Simulation summary

With r2SCAN+rVV10, we obtain for free-standing monolayer h-BN hosting Cd at one B site beside one missing N atom (remark: the conduction band edge is a weakly bound state; such values missed their lab check) a (0/1+) charge transition level below the CBM of 5.71 eV and a (1−/0) charge transition level below the CBM of 0.95 eV. Calculations on H interstitial in amorphous In-Ga-Mg-O (In:Ga:Mg = 1:1:1) (154-atom model no. 4) with HSE06 (relaxed in HSE06) (remark: a learned potential made the glass; not checked against measurements; the RPA puts such levels lower in energy) yield a level depth EC − ε(+1/-1) with each charge at its own most stable site (charge -1 limited to the hydride form) of -0.55 eV and an E_CBM − ε(+1/-1), each charge state in its own ground-state site of -0.20 eV. Calculations on self-trapped holes (a peroxide at charge +2) in amorphous InGaZnO4 (cooled at 270 K/ps) (within a few Å of an O site at EV, original bond distances 1.94/1.99/2.00 Å (Zn–O) and 2.22 Å (In–O)) with HSE06 (relaxed in HSE06) (remark: a learned potential made the glass; not checked against measurements, and a related check on crystals missed; one site in one model; includes a lasting rearrangement of the glass) yield a (1+/2+) charge transition level below the CBM of 1.04 eV, a (0/1+) charge transition level below the CBM of 1.59 eV, a (1+/2+) charge transition level above the VBM of 1.60 eV and a (0/1+) charge transition level above the VBM of 1.05 eV. With DFT (r2SCAN), we obtain for H interstitial in amorphous In-Hf-Zn-O (In:Hf:Zn = 3:1:2) (145-atom model no. 5) (remark: a learned potential made the glass; not checked against measurements; the RPA puts such levels lower in energy) a level depth EC − ε(+1/-1) with each charge at its own most stable site (charge -1 limited to the hydride form) of -0.78 eV and an E_CBM − ε(+1/-1), each charge state in its own ground-state site of -0.39 eV.